crystal & symmetry & system & method & remark & formation enthalpy [eV] \\
\hline
ordered SnS$_{0.75}$Se$_{0.75}$Te$_{0.5}$ & Pm, no. 6 & $\mathrm{Sn_{Te}}$[0] center (site 2 of 2), vs. pure elements, 24 atoms/cell & rVV10 & doubtful: a reported test of magnetic order or of stability may not show what is said of it & -0.75 \\
AgBi3O4Br2 & Amm2 & neutral O vacancy, 30-atom cell, from the pure elements & r2SCAN+D3(BJ) & - & 3.45 \\
Co$_5$Se$_8$ & I$\bar{4}$m2, no. 119 & $\mathrm{V_{Se}}$[0] center (3-fold site), cobalt-rich, 26 atoms/cell & r2SCAN+rVV10 & doubtful: it includes the strain energy of another functional's geometry & 1.86 \\
Ge$_5$Si$_7$ & P2, no. 3 & $\mathrm{V_{Ge}}$[0] center (site 2 of 3), germanium-rich, 48 atoms/cell & SevenNet-l3i5 (machine-learned potential) & - & 2.06 \\
TaVSi$_2$As$_2$ & P4mm, no. 99 & $\mathrm{Ta_{As}}$[0] center (next to 4 As, 4 Ta and 1 V), vs. pure elements, 24 atoms/cell & r2SCAN & - & 3.02 \\
Pt$_5$Pd$_2$Zn & C2/m, no. 12 & $\mathrm{V_{Zn}}$[0] center, vs. pure elements, 32 atoms/cell & PET-OMat-S (machine-learned potential) & - & 1.92 \\
CaCuAs & P31m, no. 157 & $\mathrm{V_{Ca}}$[0] center, vs. pure elements, 27 atoms/cell & OFR2 & doubtful: it includes the strain energy of another functional's geometry & 3.49 \\
Hf$_2$SnS$_5$Se & - & $\mathrm{Se_{S}}$[0] center (site 2 of 5) in a sheet, vs. pure elements, 27 atoms/cell & HSE06 & - & 0.15 \\
Mn$_2$RhSe$_4$ & P1, no. 1 & $\mathrm{H_{i}}$[0] center, vs. pure elements, 35 atoms/cell & PBEsol & - & 0.80 \\
La$_2$RhPtP$_2$ & P3m1, no. 156 & $\mathrm{Rh_{P}}$[0] center (next to 3 Rh), vs. pure elements, 54 atoms/cell & PET-MAD-S 1.6 (machine-learned potential) & - & 2.52 \\
Zr4As3 & I-43d & neutral Zr vacancy, 28-atom cell, Zr-rich & HSE06 & doubtful: it includes the strain energy of another functional's geometry & 1.70 \\
B$_6$PAs$_3$Sb$_2$ & P3m1, no. 156 & $\mathrm{O_{i}}$[0] center, vs. pure elements, 48 atoms/cell & SCAN+rVV10 & doubtful: it includes the strain energy of another functional's geometry & -2.30 \\
Ti$_2$VO$_6$ & P4$_2$/mnm, no. 136 & $\mathrm{Vac_{V}}$[0] center, vs. pure elements, 36 atoms/cell & LDA & doubtful: it includes the strain energy of another functional's geometry & 8.00 \\
Ta$_3$Mo$_3$C$_4$ & P4mm, no. 99 & $\mathrm{V_{Ta}}$[0] center (site 2 of 3), vs. pure elements, 40 atoms/cell & HSE06 & doubtful: it includes the strain energy of another functional's geometry & 4.27 \\
NaAlSi & P4/nmm, no. 129 & $\mathrm{V_{Na}}$[0] center, vs. pure elements, 24 atoms/cell & LDA & doubtful: it includes the strain energy of another functional's geometry & 1.22 \\
ordered ZrCuGe$_{0.5}$Si$_{0.5}$P & P$\bar{4}$m2, no. 115 & $\mathrm{P_{Cu}}$[0] center (site 2 of 2), vs. pure elements, 32 atoms/cell & PBEsol & - & 2.71 \\